Crystal & Symmetry & System & Method & Remark & Result \\
\hline
Al-P bond oxidation in an aqueous medium with H2O2 as the oxidizing agent (AlP represented by an Al(OH)2(H2O)-PH2 cluster) & - & 3 further explicit waters, etchant at 1 mol/L, multistep oxidation & ωB97M-V/SMD//B3LYP-D4 & this method missed its lab check; includes the metal's uptake of water; the metal may hold too few waters & electronic energy of the third intermediate relative to the separated reactants, with the bond whole and a new group other than water on the metal -103.2 kJ/mol; product complex (PC) electronic energy relative to infinitely separated reactants -485.6 kJ/mol \\
tmeda adsorbed on Co/Si-terminated CoSi2(110) & - & tmeda: tetramethylethylenediamine & detailed balance with unit sticking on r²SCAN+rVV10//rev-vdW-DF2 & the same calculation in rev-vdW-DF2 missed its lab check on binding energies & log10 of the thermal desorption rate constant k_des in s⁻¹ at 200 °C 2.5; log10 of the thermal desorption rate constant k_des in s⁻¹ at 300 °C 5.4; log10 of the thermal desorption rate constant k_des in s⁻¹ at 400 °C 7.4 \\
Au & Fm-3m, cubic & vacancy-mediated titanium diffusion, on Au's site, paired with a vacancy of Au & r2SCAN & - & Q_B(Ti, TS) from Bader charge analysis 1.53 e; Ti magnetic moment at the saddle point 1.23 μB; relaxation volume at the saddle point -4.2 Å3; shortest Ti–Au separation in the transition-state geometry 2.65 Å \\
otherwise clean InP(111)A-(2×2) & - & reaction C(CH3)3* → H* + CH2C(CH3)2(g) (β-hydride elimination; the group's β H atom goes to the In atom that bore the alkyl) at two bonded surface atoms (In-C(CH3)3 and bare P), 1.80 nm² cell & HSE06-D3(BJ)//r²SCAN+rVV10 & not checked against measurements & ΔE to the non-interacting products (reaction energy) 1.33 eV; energy of reaction to the adsorbed products (desorption not included) 0.54 eV; energy required to desorb the gaseous product 0.79 eV \\
cubic Sc2O3 & Ia-3 & Fe migration by the vacancy mechanism, path: the lowest for long-range travel, on Sc's site, paired with a vacancy of Sc, charge -3 & HSE06 & a rival form or path lies close; the supercell may bias an open shell's anisotropy; not checked against measurements & lowest principal component of the activation elastic dipole tensor, transition state minus the orientation average of the ground state (positive if the crystal expands) -8.9 eV; middle principal value of the elastic dipole difference between the transition state and the orientational average of the ground state, positive for expansion -1.4 eV; largest principal value of the saddle-point elastic dipole tensor relative to the orientationally averaged ground-state dipole tensor (positive for lattice expansion) 5.4 eV \\
WC & P-6m2, hexagonal & freestanding 1.28 nm thick membrane with (0001) surface orientation, made, 9 atomic layers, both faces W-terminated, with 6.8 F atoms/nm² adsorbed in an ordered layer on the top face & PBEsol + non-self-consistent spin-orbit coupling on rescaled r²SCAN geometries & - & N(E_F) per atom of the conductor 0.248 states/(eV atom) \\
β-Ga2O3 & C2/m & C on O's site next to Cl on O's site, charge 0, spin 1/2, on the O site with 3 Ga at a mean 1.91 Å and the O site with 4 Ga at a mean 2.01 Å, about Cs symmetry, nucleus: Cl with 3 Ga at 2.21 to 2.49 Å, part of the defect, 2.92 Å from the atom with the most spin & PBEsol on HSE06 geometries & this charge is never the stable one; the isotropic part lacks core polarization; in a test radical the isotropic part was over 25% off the all-electron value & a_iso(³⁵Cl) 1.28 MHz; anisotropic ³⁵Cl hyperfine parameter b (A∥ = a + 2b) 3.15 MHz \\
amorphous mixed oxide of indium, gallium and zinc in the atomic proportions 4:1:1 & - & O atom (bonded to 3 In and 1 Ga at 1.95 to 2.20 Å), defect-free, quenched sample 5 & r2SCAN & such values missed their lab check; a learned potential made the glass & C_Q (e²qQ/h) of ¹⁷O 2.87 MHz; η (EFG) 0.59 \\
fluorine-passivated α-Al2O3(0001) with 10.2 fluorine atoms per nm² & - & reaction Al* + 3 F* + N2H4(g) → Al vacancy + AlF3(N2H4)(g) at a top Al atom (originally bonded to 3 F and 3 O), in a rebuilt form of the surface, 1.37 nm² cell & RPBE//r²SCAN+rVV10 & not checked against measurements; the surface has many rebuilt forms, and lower ones may exist & overall reaction energy per removed atom 1.32 eV \\
α-cristobalite SiO2(101) with 4.9 single silanols per nm² & - & reaction Sn-O-H* + ZnEt2 → Sn-O-ZnEt* + C2H6 (next cycle's ligand exchange; following O-H* + SnCl4 → O-SnCl3* + HCl and then O-SnCl3* + H2O → O-SnCl2(OH)* + HCl and then O-SnCl2(OH)* + H2O → O-SnCl(OH)2* + HCl and then O-SnCl(OH)2* + H2O → O-Sn(OH)3* + HCl; the grafted Sn is bonded to one O and one OH of the surface), 1.63 nm² cell & r²SCAN+rVV10 & the starting surface has a lower form & TS bond length of the new H-C bond 1.42 Å; TS bond length of the new Zn-O bond 2.63 Å; TS bond length of the scissile O-H bond 1.26 Å; TS bond length of the scissile Zn-C bond 2.10 Å; transition-state ν_imag (lower bound) 1135 1/cm \\
hydroxylated m-ZrO2(-111) (4.5 μ-OH per nm²) & - & band of the O-H stretch of OH bonded to Hf and two Zr (one mode per cell) at the reacting site after the step O-HfCl3* + H2O → O-HfCl2(OH)* + HCl (earlier: HfCl4 binds at O-H and loses Cl as HCl), 1.3 nm² cell & r²SCAN+rVV10 & not checked against measurements; the product may have lower forms & surface-normal component of the infrared intensity per cell 9.0 km/mol \\
wurtzite GaN & P63mc & Mn on Ga's site next to interstitial Li, charge +1, spin 2, about C1 symmetry, nucleus: Ga with 4 N at 1.93 to 1.96 Å, 3.01 Å from the atom with the most spin & PBEsol on HSE06 geometries & the isotropic part lacks core polarization & isotropic hf interaction constant a of ⁶⁹Ga 17.6 MHz; anisotropic part (A∥ − a_iso)/2 of the ⁶⁹Ga hyperfine interaction 1.25 MHz \\
H2O(ads) → OH(ads) + H(ads) on acetylacetonate-covered Mo(110) (2.3 ligands/nm²) & - & 1.75 nm² cell, acac: acetylacetonate & harmonic transition-state theory on RPBE//rev-vdW-DF2 & the layer has a lower arrangement that the search missed; the barrier may be too high, as the path starts above the reactants' lowest state; any barrier to entering the layer is left out & log10 of the reactive sticking coefficient at 300 °C, neglecting site blocking by the layer -7.5 \\
interstitial H in non-crystalline In-Sn oxide of metal ratio In:Sn = 5:1 & - & 155-atom sample no. 3, Fermi level at the conduction band minimum, against ½H2 & HSE06 & a learned potential made the glass; not checked against measurements & formation energy at the most stable site in charge state +1 -1.75 eV; defect formation energy at the lowest-energy site (q = -1, only the hydride counted for q = -1) 1.03 eV \\
reaction Ru(CH2CHCHCH2)(PhEt)* + O* → Ru(PhEt)* + CH2CHCHCH2O* on Ru(10-11) & - & PhEt: ethylbenzene & harmonic transition-state theory on RPBE//rev-vdW-DF2 & the barrier may be far too high, as the path may not begin at the reactant's lowest pose; an earlier saddle may be higher & log₁₀(k_−1/s⁻¹), reverse step, per site with θ = 1 for each reacting adsorbate, T = 300 °C -2.7 \\
bare Pt(111) surface & - & Cl atom (bonded to 3 Pt of the surface) of the adsorbed product of the step MoOCl4 → MoOCl3* + Cl*, coverage 0.94 per nm² & r²SCAN on r²SCAN+rVV10 geometries & the program warned about the relaxation's electronic state; the product may have lower forms & ground-state Bader charge of Cl -0.29 e; Bader charge of Cl with the core hole (hole charge included) 0.04 e; increase in the adsorbate's Bader electron population with the core hole (an overestimate of the charge transfer) 0.70 \\
the aqueous cleavage of the Si-N bond of Si(OH)3-NHSiH3 (a cluster model of silicon nitride) by F⁻ & - & 2 further explicit waters, etchant at 1 mol/L, associative path & r²SCAN-D4/SMD//B3LYP-D4 & this method missed its lab check; ωB97M-V's Si-N barriers are far below those from measured etch rates & Gibbs free energy barrier at 25 °C (largest rise from the reactants or any preceding minimum) 49.4 kJ/mol; log10 of the Eyring rate constant per bond (s⁻¹) at 25 °C and 1 M etchant 4.1 \\
Nb_i in amorphous TaN & - & relaxed from the largest voids, mean over sites & PBEsol on r²SCAN geometries & the same calculation in r2SCAN missed its lab check; a learned potential made the glass; other atoms move most in some hops; an estimate, as the glass settled further at some sites; single hops understate the barrier to diffusion & solution energy at the transition state of the lowest-barrier hop (bulk Nb reference) 2.14 eV \\
TiN(111) covered by 2/3 ML O + 1/3 ML OH, both on the N sites that continue the bulk lattice & - & reacted CF2 (turned into CHF2 (with H from the slab, on O)), coverage 1.08 per nm² & r²SCAN on r²SCAN+rVV10 geometries & an idealized termination; other products may be lower & post-adsorption work function φ 4.04 eV \\
amorphous Ta2O5 with a surface OH density of 4.7 nm⁻² & - & C atom (in C8H19N2Ta; bonded to 2 H, N and C; C-N 1.47 Å, C-C 1.52 Å) of the adsorbed product of the step O-H* + O-Ta(NtBu)(NEt2)2* → (O)2Ta(NtBu)(NEt2)* + HNEt2 (earlier: Ta(NtBu)(NEt2)3 binds at O-H and loses NEt2 as HNEt2), coverage 0.79 per nm² & HSE06 ΔSCF on r²SCAN+rVV10 geometries & its lab check passed, but had no case like this; one small patch, and a learned potential made the glass; the surface is metastable, as it has a lower form; the product may have lower forms & BE(C 1s) relative to E_vac of the surface prior to adsorption (single-line experimental calibration) 290.10 eV \\
vertically stacked bilayer of SnSSe over ZrSe2 (SnSSe ordered Se-Sn-S from below) at the midway point between AbC AbC and AbC BcA stacking & - & sites lettered from the bottom, anions in capitals, strained to a common lattice & optB86b-vdW & not checked against measurements; sensitive to the choice of valence shells & bilayer energy minus that of the AbC AbC stacking sequence 24.95 meV per unit cell; vertical separation between the closest atomic planes of neighboring layers 3.139 Å \\
cubic Y2O3 & Ia-3, cubic & oxygen self-interstitial, net spin 0 μB at charge +2 and 1 μB at charge +1 & HSE06 & such values missed their lab check & lattice relaxation energy in charge state +1, starting from the relaxed structure of charge state +2 4.40 eV \\
GaInAs2 & - & In recoil, CuAu-ordered zinc blende structure, bonded to 4 As, 144-atom cell at 0 K, kicked about 3° off [100], 56° from pointing at a bonded neighbour, on a line that passes 1.9 Å from the As atom 4.5 Å ahead, one trajectory after a recoil of 18.8 eV & r²SCAN molecular dynamics & - & time of maximum potential energy 219.3 fs; displacement of the primary knock-on atom from its lattice site at maximum potential energy 4.02 Å; minimum As–As pair separation r_min attained in the simulation box 2.88 Å; minimum As–Ga pair separation r_min attained in the simulation box 2.14 Å; minimum As–In pair separation r_min attained in the simulation box 2.22 Å; minimum Ga–Ga pair separation r_min attained in the simulation box 3.51 Å \\
amorphous mixed oxide of indium, gallium and zinc in the atomic proportions 2:1:2 & - & Zn atom (bonded to 3 O; to 4 O without the defect; 1.68 Å from the defect) at an O vacancy with one H 3.5 Å away (charge -1; as H on metal; the missing O was bonded to 1 In, 1 Ga and 1 Zn; the metals nearest to the vacant site are Zn at 1.7 Å, In at 1.9 Å, In at 2.4 Å, Zn at 3.3 Å and In at 3.4 Å) & HSE06 on r²SCAN geometries & such values missed their lab check; a learned potential made the glass; it may ionize in a larger cell; metals trap two of the electrons, and in HSE06 such forms are almost never as stable as charge +1 & QCC C_Q for Zn-67 -21.3 MHz \\
wurtzite CdS & P63mc & vanadium (V, which isn't a vacancy) on Cd's site & HSE06 & this method missed its lab check on levels & zero-phonon line for hole capture in charge state 0 1.79 eV; lattice relaxation energy for hole capture by the 0 charge state 0.52 eV; average phonon energy for hole capture in charge state 0 34 meV; lower-bound Huang-Rhys factor for capture of a hole by the defect with charge 0 15.3; classical NMP hole-capture barrier (initial charge state 0) 0.78 eV; emission maximum assuming radiative hole capture by a center of charge 0 1.27 eV \\
MFM capacitor at V = 0 (film: Pca21 HfO2 (001), both electrodes: TiN (111) with Ti termination) & - & 10 cation planes thick, rock-salt TiN strained to fit the film, abrupt single-domain model, polarization counted from cubic fluorite & RPBE on r²SCAN+rVV10 geometries & the same calculation in HSE06 missed its lab check & E_C − E_F at the interface that the polarisation points away from 1.09 eV; E_C − E_F at the interface that the polarisation points towards 1.18 eV; Φ_p (P pointing away from the interface) 3.47 eV; hole Schottky barrier height with polarization pointing toward the interface 3.38 eV \\
AlN & - & pair made of an yttrium-for-aluminum substitution and an yttrium-for-aluminum substitution, charge -1, spin 1/2, about Cs symmetry, nucleus: Al with 4 N at 1.87 to 1.90 Å, 5.33 Å from the atom with the most spin & r²SCAN on HSE06 geometries & the isotropic part lacks core polarization & isotropic component of the aluminum-27 hyperfine interaction 33.5 MHz; axial part b of the aluminum-27 hyperfine interaction (A∥ = A_iso + 2b) 1.36 MHz \\
amorphous In-Ga oxide (In:Ga = 2:1) & - & In atom (bonded to 7 O; 3.64 Å from the defect) at an O vacancy with one H 2.8 Å away (charge -1; as H on metal; the missing O was bonded to 2 In and 2 Ga; the metals nearest to the vacant site are In at 1.8 Å, Ga at 1.9 Å, In at 2.2 Å, Ga at 2.5 Å and Ga at 3.6 Å) & r2SCAN & not checked against measurements; a learned potential made the glass; metals trap two of the electrons, and in HSE06 such forms are almost never as stable as charge +1; includes a lasting rearrangement of the glass; without the cell's charged background, about 0.2 eV higher per unit of positive charge; with the core hole its sign may differ & In 1s XPS binding energy shift (initial-state approximation) referenced to the mean of all In sites in the defect-free film 0.40 eV; initial-state chemical shift of the In 1s XPS binding energy from the same atom's defect-free value 0.12 eV \\
CH3CHOH on Rh(111) with 1.9 preadsorbed MeCp ligands per nm² & - & 1.57 nm² cell & optB88-vdW//rev-vdW-DF2 & the same calculation in rev-vdW-DF2 missed its lab check on clean surfaces; the clean surface's cell may differ in width & ΔE_ads relative to the clean surface (positive = weaker adsorption) 0.09 eV \\
H at an interstitial site in amorphous In-Sn-Zn oxide (In:Sn:Zn = 4:1:1 at. ratio) & - & 150-atom sample no. 5, Fermi level at the conduction band minimum, against ½H2 & HISS & a learned potential made the glass; the activation energy is too high, to judge by measurements on In-Ga-Zn oxides & formation plus migration energy for long-range diffusion, from the lowest-energy site, charge state +1 0.07 eV \\
adsorbed IrCl(CO)3 on Ir(111) with preadsorbed CO at 5.8 per nm² & - & 1.03 nm² cell & r²SCAN+rVV10//rev-vdW-DF2 & the same calculation in rev-vdW-DF2 missed its lab check on clean surfaces; the layer rearranges into a higher form than its reference, and a lower one may exist; it may split as it lands & ΔE_ads relative to the clean surface (positive = weaker adsorption) 0.86 eV \\
h-BN & - & beryllium-for-boron substitution, at the measured lattice, charge 0, spin 1/2, about C2v symmetry, nucleus: N with 2 B at 1.44 Å and 1 Be at 1.58 Å, with the most spin & r²SCAN on HSE06 geometries & in a test radical the isotropic part was over 25% off the all-electron value & isotropic hyperfine parameter A_iso of ¹⁴N 18.8 MHz; ¹⁴N anisotropic hyperfine constant b (A∥ = a + 2b) 16.6 MHz \\